First-principles data

Formula	Symmetry	Method	Cesium electric field gradient (V_zz) [×10²¹ V/m²]	(V_xx − V_yy)/V_zz at the Cs site	Absolute value of eQV_zz/h at the cesium nucleus [MHz]	Highest nuclear quadrupole resonance frequency of cesium [MHz]	Tantalum electric field gradient (V_zz) [×10²¹ V/m²]	(V_xx − V_yy)/V_zz at the Ta site
CsTaCl2F4	No. 132	r²SCAN	-6.11	0.00	0.507	0.109	37.7	0.05